First-principles data

hexagonal Rh9La2B6 [P6/mmm, #191] was studied in r2SCAN meta-GGA, where its energy of formation equals -0.71 eV/atom.
TiSCl [Pmmn] was studied in r2SCAN+rVV10, where its density equals 3.22 g/cm³, its energy above competing phases equals 31 meV/atom, its cohesive energy equals 4.89 eV/atom and its states at Fermi level equals 0.34 per eV per atom.